- clean m-HfO₂(001), etch step (*F)3(*O)2(*OH)HfF → the surface without it + HfF4(g) (HfF4 leaving; once the site has reacted with 4 HF), in-plane supercell area: 1.06 nm2: r²SCAN+rVV10 (remark: not checked against measurements; it's only for a move to another site; the surface is metastable, as it has a lower form) ΔE_r for forming the adsorbed products, before they desorb 1.01 eV
- bare W(110), reaction MoCl4* → MoCl3* + Cl* (further dissociation; following MoCl5 → MoCl4* + Cl*; the grafted Mo is bonded to four W of the surface), 1.13 nm² cell: rev-vdW-DF2//r²SCAN+rVV10 (remark: not checked against measurements; a structure isn't fully relaxed) reaction energy ΔE 0.05 eV
- clean (0001) facet of Ru, reaction [C2H5O]* + RuCp2 → C5H5* + [C2H5O]Ru(C5H5) (RuCp2 = bis(cyclopentadienyl)ruthenium) at a full inhibitor layer of ethanol (bound by EtOH → C2H5O* + ½ H2; 5.7 per nm²), less one molecule per cell,, 1.57 nm² periodic slab model: rev-vdW-DF2//r²SCAN+rVV10 (remark: not checked against measurements; the separated products may be too high) reaction energy from the separated reactants to the separated products 1.37 eV
- C₆H₆* → cyclo[CCHCHCHCHCH]* + H* on the Mo(111) surface: rev-vdW-DF2 (remark: not checked against measurements) reaction energy with each species adsorbed separately 0.07 eV
- a-SiO₂ (4.1 OH/nm²), reaction O-[C3H9Si]* + HfCp(NMe2)3 → O-Hf(C5H5)(NMe2)2* + [C3H9Si]NMe2 (HfCp(NMe2)3 = (cyclopentadienyl)tris(dimethylamido)hafnium) at a full inhibitor layer of (dimethylamino)trimethylsilane (bound by SiMe3(NMe2) + H* → SiC3H9* + C2H7N; 2.8 per nm²), 1.45 nm² periodic slab model: HSE06-D3(BJ)//r²SCAN+rVV10 (remark: not checked against measurements; one patch of a glass that a learned potential made; the slab has a lower form) reaction energy to the adsorbed products, relative to the separated reactants -0.26 eV, reaction energy from the separated reactants to the separated products -0.22 eV
- Ge(111), with one Cl on each top Ge atom, etch step (*Ge)GeCl3 + HCl(g) → *GeH + GeCl4(g) (HCl breaking the last Ge-Ge back bond; once the site has reacted with 2 HCl), 1.25 nm² cell: rev-vdW-DF2//r²SCAN+rVV10 (remark: not checked against measurements; includes the strain of a crowded layer; other bonds change too) reaction energy from the separated reactants to the separated products -1.13 eV, energy change from the separated reactants to the products as adsorbed, desorption not included -1.56 eV, energy change on desorption of the gaseous product 0.43 eV
- bond scission of adsorbed HCO that gives CH* and O* on rhodium (111): rev-vdW-DF2 (remark: not checked against measurements) reaction energy with each species adsorbed separately -0.40 eV
- β-Si3N4(0001) with 6.0 OH and 6.0 NH per nm², reaction C4H12NOSi* + H* → C4H13NOSi at a full inhibitor layer of bis(dimethylamino)dimethylsilane (bound by SiMe2(NMe2)2 + H* → SiC4H12N* + C2H7N; 2.0 per nm²), 1.50 nm² cell: rev-vdW-DF2//r²SCAN+rVV10 (remark: r2SCAN+rVV10 missed its lab check on layers' densities and losses; the product isn't quite the equation's; the slab has a lower form) reaction energy with products at infinite separation 4.13 eV
- reaction SiCH3* → CH3* + Si* on Si-terminated tetragonal MoSi2(112): RPBE//rev-vdW-DF2 (remark: not checked against measurements; the surface itself rearranges) reaction energy with each species adsorbed separately -0.43 eV
- Si0.5Ge0.5(100)-(2×1), with one F on each dimer atom, etch step (*Si)2(*SiF)GeF + H(g) → (*Si)(*SiF)GeHF + *Si• (H• breaking the Ge-Si back bond, from the Ge side), at a site where one Ge atom starts bonded to F at 1.74, Si at 2.40, Si at 2.41, Si at 2.46 Å, 1.22 nm² cell: r²SCAN+rVV10 (remark: not checked against measurements; one random arrangement of the alloy; other bonds change too) reaction energy referenced to the separated reactants -1.51 eV
- clean (111) facet of Cu, reaction MoO2Cl2 → MoO2Cl* + Cl* at a full inhibitor layer of acetic acid (bound by AcOH → C2H3O2* + ½ H2; 6.7 per nm²), 1.48 nm² periodic slab model: optB88-vdW//r²SCAN+rVV10 (remark: not checked against measurements; the inhibitors move aside, over an unknown barrier) reaction energy to the adsorbed products, relative to the separated reactants -0.79 eV
- the reaction Ta(NH2)Br3* → Ta(HBr)(NH)Br2* on N-terminated ε-TaN(10-11): RPBE//rev-vdW-DF2 (remark: this method puts whole depositions too far uphill) reaction energy with each species adsorbed separately 0.86 eV
- Si(001)-(2×1):H at an in-plane strain of +1.5%, reaction H* + H* → H2(g) (recombinative desorption; both atoms leave one Si atom) with both atoms from the first of two neighbouring top atoms that aren't dimerised (SiH-H and SiH-H), 2.44 nm² simulation cell: HSE06-D3(BJ)//r²SCAN+rVV10 (remark: not checked against measurements) ΔE_rxn (separated products) 1.79 eV, reaction energy, final state = products on the surface before desorption 1.85 eV
- surface reaction cyclo[CH(SiCl₃)CHCHCHCH](ads) → Cp(ads) + SiCl₃(ads) on δ-Ni₂Si(100) with Ni termination (b < a < c setting): RPBE//rev-vdW-DF2 (remark: not checked against measurements) reaction energy with each species adsorbed separately -0.35 eV
- HfSiO₄ in non-crystalline form, reaction Hf-O + H2O → Hf-OH + H-O of one molecule with one Hf-O bond, lowest identified by screening such bonds: r²SCAN+rVV10 (remark: this method missed its lab check on reaction energies; a learned potential made the glass; the search is unsure in glasses with a metal; the attacked bond doesn't fully break) energy of the product minus that of the free molecule plus the empty glass -1.78 eV
- F atom transfer from adsorbed SiF₃N(CH₃)₂ to the Si-terminated C54-TiSi₂(111) surface, leaving SiF₂N(CH₃)₂*: optB88-vdW//rev-vdW-DF2 (remark: not checked against measurements) reaction energy with each species adsorbed separately -0.30 eV
- the reaction Ir(CH2CHCHCH2)(Cp)* → Ir(Cp)* + CH2CHCHCH2* on Ir(211): RPBE//rev-vdW-DF2 (remark: this method puts whole depositions too far uphill) reaction energy with each species adsorbed separately -2.25 eV
- conversion of cyclo[CH(SiCl)CHCHCHCH]* to cyclo[CH(Si)CHCHCHCH]* + Cl* over PtSi(011) (Si-terminated, axes chosen so that b < a < c): r²SCAN+rVV10//rev-vdW-DF2 (remark: not checked against measurements) reaction energy with each species adsorbed separately -0.22 eV
- SiClI₃_ads → SiI₃_ads + Cl_ads on silicon-terminated NiSi₂(111): r²SCAN+rVV10//rev-vdW-DF2 (remark: not checked against measurements) reaction energy with each species adsorbed separately -1.34 eV
- reaction Ti(N(CH3)2)2* → Ti(CH3NCH2)(N(CH3)2)* + H* on Si-terminated TiSi(210) (axes b < c < a): optB88-vdW//rev-vdW-DF2 (remark: this method puts whole depositions too far uphill) reaction energy with each species adsorbed separately 0.11 eV